Computed values

A neutral Sn interstitial in Au2CuSn3 [P312] (36-atom cell) was studied in r2SCAN, where its largest shift of a host atom equals 2.752 Å.

A neutral La interstitial in Mg2La3Pt2AuIn [Amm2] (36-atom cell, from the pure elements) was studied in MS-PBEl (remark: doubtful: it includes the strain energy of another functional's geometry), where its formation energy equals 2.9 eV.

HfMo2O10Zr [#2] was studied in WC (remark: doubtful: it includes the strain energy of another functional's geometry), where its formation energy equals -2.6 eV per atom.

AgLa3Pd2 [#167] was studied in r²SCAN+D3(BJ)-ATM, where its formation energy equals -0.5 eV per atom.

Within r²SCAN+D3(BJ), Cd3S5Zn2 (100) [#44] (4.0 Å thick film) is found to have an electron affinity of 3.5 eV.

Mg substituting for Zr in ZrS [P4/nmm] (5% Mg) was studied in r2SCAN, where its density of states within about 0.4 eV of the Fermi level equals 0.525 states/eV per atom.

Within LDA, an Al-on-Ge substitution (site 2 of 3) in Ge3Sb2SeTe5 [#1] (1 out of 9) (remark: doubtful: it includes the strain energy of another functional's geometry) is found to have a substitution energy of -0.5 eV.

Co2O7P2 (010) [#14] (9.7 Å thick film) was studied in PBEsol (remark: not the ground state), where its electron affinity equals 5.4 eV.